compound	space group	case	theory	remark	Huang Rhys factor (charge +1, from the geometry of charge 0)	effective phonon energy (charge +1, along the +1/0 configuration coordinate) [meV]	Huang Rhys factor (charge 0, from the geometry of charge +1)	effective phonon energy (charge 0, along the +1/0 configuration coordinate) [meV]	emission width at 0 K (electron capture at charge +1) [eV]
quartz (silicon(IV) oxide)	No. 154	Vac$_\text{Si}$-P$_\text{Si}$, spin state with total moment 2 μB for defect charge +1 and 1 μB for defect charge 0	hybrid DFT (HSE06)	one vibration describes it poorly; such values missed their lab check	39	53	68	63	0.51